First-principles data

Calculations on NbMo2Al8(100) [No. 12] (13.6 Å thick film) with PBEsol yield an electronic density of states near the Fermi level (within about 0.2 eV) of 0.430 states/eV per atom.
Calculations on IrCo [P-6m2] with PBEsol yield an electronic density of states near the Fermi level (within about 0.2 eV) of 1.410 states/eV per atom, an average Fermi velocity of 3.179 10⁵ m/s, a spin polarization around the Fermi energy of 16.22 % and a largest single-site spin moment (m_max) of 1.504 μ_B.
With LDA, we obtain for TaNb2Mo5(100) [No. 139] (11.2 Å thick film) an electronic density of states near the Fermi level (within about 0.2 eV) of 0.756 states/eV per atom.
With HSE06, we obtain for Pt2Pd5 [No. 12] an electronic density of states near the Fermi level (within about 0.2 eV) of 1.291 states/eV per atom.
Calculations on Ba2La4Sb3O2(101) [No. 139] (14.5 Å thick film) with HSE06 yield an electronic density of states near the Fermi level (within about 0.2 eV) of 0.468 states/eV per atom.
With HSE12s, we obtain for the (101) surface of Zr2Co2Cu [P4/mbm] (12.2 Å film) an electronic density of states near the Fermi level (within about 0.2 eV) of 0.529 states/eV per atom.
With SG4, we obtain for HfAg3(100) [No. 129] (6.4 Å thick film) an electronic density of states near the Fermi level (within about 0.2 eV) of 0.617 states/eV per atom.
With PBEsol, we obtain for Fe4CoPd2Ni(110) [No. 99] (9.4 Å thick film) an electronic density of states near the Fermi level (within about 0.2 eV) of 0.895 states/eV per atom, a spin polarization around the Fermi energy of -64.51 % and a largest single-site spin moment (m_max) of 3.167 μ_B.
Calculations on HfPtPd2 [No. 139] with BEEF-vdW yield an electronic density of states near the Fermi level (within about 0.2 eV) of 0.384 states/eV per atom and an average Fermi velocity of 4.965 10⁵ m/s.
With HSE06, we obtain for TiTaMo2(110) [No. 99] (8.9 Å thick film) an electronic density of states near the Fermi level (within about 0.2 eV) of 0.681 states/eV per atom.
Calculations on LaNiBN(100) [No. 129] (5.6 Å thick film) with r²SCAN (remark: doubtful) yield an electronic density of states near the Fermi level (within about 0.2 eV) of 0.518 states/eV per atom.
Calculations on Mn3Pt2Ni5(110) [No. 47] (4.2 Å thick film) with HSE06 yield an electronic density of states near the Fermi level (within about 0.2 eV) of 0.241 states/eV per atom, a spin polarization around the Fermi energy of -7.57 % and a largest single-site spin moment (m_max) of 4.221 μ_B.
With PBEsol, we obtain for the (010) surface of In4GaTe5 [Immm] (6.1 Å film) (remark: doubtful) an electronic density of states near the Fermi level (within about 0.2 eV) of 0.303 states/eV per atom.
Calculations on YAuAgIn [No. 216] with TM yield an electronic density of states near the Fermi level (within about 0.2 eV) of 0.366 states/eV per atom and an average Fermi velocity of 7.304 10⁵ m/s.
With HSE06, we obtain for a (100)-oriented film of ScHfSn (thickness ≈ 8 Å, indexed as {110} in the underlying tetragonal cell, Lu substituted for the outermost Sc) an electronic density of states near the Fermi level (within about 0.2 eV) of 0.738 states/eV per atom.
Calculations on Po(311) [No. 221] (6.0 Å thick film) with optPBE-vdW yield an electronic density of states near the Fermi level (within about 0.2 eV) of 0.355 states/eV per atom.
Calculations on a (110) film of AuAg8 (about 12 Å thick ({100} on the underlying cubic axes), with Cd for the outermost Ag) with PBEsol yield an electronic density of states near the Fermi level (within about 0.2 eV) of 0.310 states/eV per atom.
Calculations on CoAuSn6(11-20) [No. 148] (12.6 Å thick film) with HSEsol yield an electronic density of states near the Fermi level (within about 0.2 eV) of 0.399 states/eV per atom.
Calculations on WRu3Si2 [No. 123] with LDA yield an electronic density of states near the Fermi level (within about 0.2 eV) of 0.385 states/eV per atom.
With PBEsol, we obtain for the (100) surface of Hf4TiN5 [I4/m] (14.1 Å film) an electronic density of states near the Fermi level (within about 0.2 eV) of 0.382 states/eV per atom.
With OFR2, we obtain for TiCo3Al2 [P4/mmm] an electronic density of states near the Fermi level (within about 0.2 eV) of 0.427 states/eV per atom, a spin polarization around the Fermi energy of 72.29 % and a largest single-site spin moment (m_max) of 0.525 μ_B.
Calculations on a (001)-oriented film of AuAgIn (slab thickness of about 9 Å) with r²SCAN yield an electronic density of states near the Fermi level (within about 0.2 eV) of 0.277 states/eV per atom.
Calculations on Ta5Ga3(101) [No. 140] (11.3 Å thick film) with HSE06 yield an electronic density of states near the Fermi level (within about 0.2 eV) of 0.559 states/eV per atom.
Calculations on AuCu3 [No. 139] with r2SCAN+SOC yield an electronic density of states near the Fermi level (within about 0.2 eV) of 0.278 states/eV per atom and an average Fermi velocity of 10.37 10⁵ m/s.
Calculations on BaZnIn [No. 12] with OFR2 yield an electronic density of states near the Fermi level (within about 0.2 eV) of 0.754 states/eV per atom.
With PBEsol, we obtain for Ag2Cu7(100) [No. 12] (5.2 Å thick film) an electronic density of states near the Fermi level (within about 0.2 eV) of 0.328 states/eV per atom.
With PBEsol, we obtain for Ti5PtZn2(100) [No. 139] (5.7 Å thick film) an electronic density of states near the Fermi level (within about 0.2 eV) of 1.632 states/eV per atom.
Calculations on BaCaSb [No. 129] with r2SCAN-L yield an electronic density of states near the Fermi level (within about 0.2 eV) of 1.643 states/eV per atom.
With HISS, we obtain for the (101) surface of Ca5PdAg4 [P4/mmm] (3.5 Å film) an electronic density of states near the Fermi level (within about 0.2 eV) of 0.656 states/eV per atom.
Calculations on La3Bi2S [No. 164] with PBEsol yield an electronic density of states near the Fermi level (within about 0.2 eV) of 0.395 states/eV per atom, a VRH shear modulus G of 32.82 GPa, a Hill Young's modulus EH of 83.63 GPa, a c11 of 102.9 GPa, a c12 of 33.99 GPa and a c13 of 49.05 GPa.
With TM, we obtain for CaYSeS [R3m] an electronic density of states near the Fermi level (within about 0.2 eV) of 0.356 states/eV per atom and an average Fermi velocity of 6.155 10⁵ m/s.
With r2SCAN+D3(BJ), we obtain for 4H-Ag(10-11) (9.0 Å thick film) an electronic density of states near the Fermi level (within about 0.2 eV) of 0.289 states/eV per atom.